crystal & symmetry & case & theory & remark & E_f [eV/atom] \\
\hline
SrRuAlO₆ & P312 & - & GGA-PBEsol & - & -1.92 \\
TaTi₃Mo₅ & Cm & - & SCAN+rVV10 & doubtful: it includes the strain energy of another functional's geometry & -0.11 \\
Pt5Zn2Al & Pbam & - & PET-OMat-S (machine-learned potential) & - & -0.62 \\
ordered Rb₀.₅K₀.₅N₂ & C2/m & - & GGA-PBEsol & - & -0.19 \\
Y₆Al₂O & Fm-3m & - & GGA-PBEsol & - & -0.86 \\
ordered PbS₀.₂Se₀.₈ & I4/m & - & rSCAN & doubtful: it includes the strain energy of another functional's geometry & -0.67 \\
Pb₃Sn₃Te₂Se₄ & Cm & - & SG4 & doubtful: it includes the strain energy of another functional's geometry & -0.42 \\
Y5Ir2Sb & I4/mcm & - & SCAN & doubtful: it includes the strain energy of another functional's geometry & -0.97 \\
SrAg2Al2 & P4/nmm & - & PET-OMat-S (machine-learned potential) & - & -0.25 \\
Ca₂LaYIr₂Zn₂ & C2 & - & LDA & doubtful: it includes the strain energy of another functional's geometry & -0.47 \\
SnSb3 & R-3m & - & r2SCAN-L & doubtful: it includes the strain energy of another functional's geometry & 0.00 \\
MnFe₈Co₃Ni₄ & P4mm & - & PET-OMat-S (machine-learned potential) & - & 0.00 \\
Hf₃S₂SeTe₃ & P31m & 2D slab, 1-layer & optB88-vdW & - & -1.20 \\
NaSnF₂Cl & P2₁/m & - & GGA-PBEsol & - & -2.11 \\
Ti6Ta2Mo & P-3 & - & HSE & doubtful: it includes the strain energy of another functional's geometry & 0.03 \\
Fe₅Co₄Ge & C2/m & - & PET-OMat-S (machine-learned potential) & - & -0.10 \\
Ni₃GeSi & P-6m2 & - & r2SCAN+rVV10 & - & -0.37 \\
La₆AlTe₂ & P-62m & - & MS-PBEl & doubtful: it includes the strain energy of another functional's geometry & -0.80 \\
YSc4 & I4/m & - & LDA & doubtful: it includes the strain energy of another functional's geometry & 0.10 \\
Nb₈Cu₃NiAl₁₂ & R-3m & - & SOGGA & doubtful: it includes the strain energy of another functional's geometry & -0.44 \\
FePb & P6/mmm & - & PET-OMat-S (machine-learned potential) & - & 0.35 \\
UCrO₄ & P2₁/c & - & HSE & doubtful: it includes the strain energy of another functional's geometry & -3.01 \\
Pt₃Sn₄ & R-3m & - & BEEF-vdW & - & -0.46 \\
WSi3O8 & Immm & - & WC & doubtful: it includes the strain energy of another functional's geometry & -2.47 \\
BiSb₃S₃Te₃ & Pm & - & rVV10 & - & -0.24 \\
Ti3TaAl2C2 & P3m1 & - & HSE & doubtful: it includes the strain energy of another functional's geometry & -0.83 \\
Cd4HgTe5 & Cm & - & PET-OMat-S (machine-learned potential) & - & -0.40 \\
Ca₅Au₄In & P4/mmm & - & LDA & doubtful: it includes the strain energy of another functional's geometry & -0.75 \\
ordered SrNiSn₀.₅Si₀.₇₅Ge₀.₇₅ & Cm & - & SevenNet-0 (machine-learned potential) & - & -0.52 \\
Ni₂ZrGe₂ & I4/mmm & - & HSE & doubtful: it includes the strain energy of another functional's geometry & -0.63 \\
HfZr₂MoC₄ & C2/m & - & PET-OMat-S (machine-learned potential) & - & -0.71 \\
Zr₂TaSi₂ & P4/mbm & - & HSE & doubtful: it includes the strain energy of another functional's geometry & -0.95 \\